According to r2SCAN+rVV10, Br-covered Ru(10-10) at a coverage of 1.1 Br atoms/nm², starting from the clean surface (0.92 nm² cell) (remark: from a provisional projection; r2SCAN+rVV10's magnetism here may be an artefact) has a mean Br-Ru ICOHP for added Br bonded to 2 Ru of -2.29 eV and a mean Br-Ru bond order (ICOBI) for added Br bonded to 2 Ru of 0.38.